Simulation summary

At the HSE06 hybrid DFT level, a neutral native carbon interstitial ($\mathrm{C_{i}}$) in Zr$_{3}$AlC [Cmcm, No. 63] (30-atom cell) shows a density of states within about 0.4 eV of the Fermi level of 0.444 states/eV per atom.